Calculated properties

[PBE] (100)-oriented tetragonal Al4 Cu1 Ir1 surface (space group I422), 6.1 Å film: work function Φ = 4.3 eV